DFT results

crystal  symmetry  functional  mean atomic volume [Å^3/atom]
CaMgS2  Cmcm  TM  21.9